DFT results

According to PBEsol, BaLa2MnS5 (I4/mcm) (spins ferromagnetic) has an E_form of -1.9 eV atom⁻¹.